NaSm(CO3)2 [R-3] / DFT-r2SCAN / density: 3.94 g/cm³ / energy above competing phases: 42 meV/atom